Simulation summary

* TaSnSe4, nanosheet: LDA heat of formation -0.5 eV atom⁻¹
* Ba3Sn3SiGe2 (space group R32, #155): PBE heat of formation -0.4 eV atom⁻¹
* Hf4ZrC5 (space group I4/mmm): PET-OMat-S (machine-learned potential) heat of formation -1.0 eV atom⁻¹
* InGaS2 (space group P63mc): PET-MAD-S 1.6+D3(BJ) (machine-learned potential) heat of formation -0.8 eV atom⁻¹
* WPt3SSe7 (space group P3m1, #156): rev-vdW-DF2 heat of formation -0.3 eV atom⁻¹
* hafnium oxysulfide (space group P213, #198): MACE-MPA-0 (machine-learned potential) heat of formation -2.7 eV atom⁻¹
* Rb2Fe3ZnF12 (space group C2/m, #12): PBE+U heat of formation -2.8 eV atom⁻¹
* SiSeCl2 (space group C2/m, #12): PET-OMAD-S (machine-learned potential) (remark: doubtful: it includes the strain energy of another functional's geometry) heat of formation -0.2 eV atom⁻¹
* Li2Zn (space group I4/mmm, #139): PET-OMAD-S (machine-learned potential) heat of formation -0.1 eV atom⁻¹
* CoAu2AgSn4 (space group P2/m, #10): PBEsol heat of formation -0.1 eV atom⁻¹
* AgCuGeTe3 (space group Cm, #8): revTPSS (remark: doubtful: it includes the strain energy of another functional's geometry) heat of formation 0.0 eV atom⁻¹
* Ba2InVO6 (space group P4/mmm, #123): PBE (remark: doubtful: it includes the strain energy of another functional's geometry) heat of formation -2.3 eV atom⁻¹
* monoclinic Y2O3 (space group C2/m): LDA (remark: doubtful: it includes the strain energy of another functional's geometry) heat of formation -4.0 eV atom⁻¹; vs measured: Y2O3 (Ia-3): formation enthalpy = -1906.7 kJ/mol
* Nb2WCN2 (space group Cm): SevenNet-l3i5 (machine-learned potential) heat of formation -0.6 eV atom⁻¹
* LiEr4Fe (space group F-43m): PBE heat of formation 0.0 eV atom⁻¹
* Cu2NF (space group P-4m2, #115): SevenNet-0 (machine-learned potential) heat of formation -0.1 eV atom⁻¹
* Zr2TiN3 (space group Immm, #71): PET-OMat-S (machine-learned potential) heat of formation -1.8 eV atom⁻¹
* Al4O4TeSe (space group Cmmm, #65): SevenNet-l3i5 (machine-learned potential) heat of formation -1.8 eV atom⁻¹
* InGaAlP3 (space group Imm2): PBE+D3 (remark: doubtful: it includes the strain energy of another functional's geometry) heat of formation -0.4 eV atom⁻¹
* SrMgAgN (space group F-43m, #216): PBE heat of formation 0.3 eV atom⁻¹
* Ti3Nb (space group I4/mmm, #139): PET-OMAD-S (machine-learned potential) heat of formation 0.1 eV atom⁻¹
* CdSbSnCl (space group Pmmn, #59): PBEsol heat of formation -0.3 eV atom⁻¹
* LiPO2 (space group P3m1, #156): r2SCAN+D3(BJ) heat of formation -1.5 eV atom⁻¹
* ordered Cs0.5Na0.5HO (space group Pm, #6): SevenNet-l3i5+D3(BJ) (machine-learned potential) heat of formation -1.3 eV atom⁻¹